Task: estimate the r2SCAN result for the Ru-Sn compound RuSn₂ (space group I4/mcm).
Answer: formation energy -0.1 eV/atom